Computed values

## tetragonal dizinc titanate, (103) surface plane
r2SCAN+rVV10 results
surface energy per unit area: 1.47 J m-2

## Y₂NiP₂ [P6₃/mmc, No. 194], (20-23) surface plane, nonmagnetic calculation
r2SCAN results
surface energy per unit area: 1.46 J m-2